{"formula": "tBuCOOH adsorbed on hydroxylated monoclinic ZrO2(-111), with 4.5 bridging OH per nm²", "case": "not dissociated, surface concentration 0.75E14 cm-2", "xc": "r2SCAN+rVV10", "remark": "at best metastable, as a reacted form is lower in r2SCAN+rVV10", "d_min(O_ads-Zr_surf) [Å]": 2.27, "d_min(H···O) of O-H···O hydrogen bonds, adsorbate H to acceptor [Å]": 1.53, "largest change in O–H bond distance upon adsorption [Å]": 0.067, "largest change in C–O bond distance upon adsorption [Å]": -0.056, "largest Δr(C–C) upon adsorption [Å]": 0.011}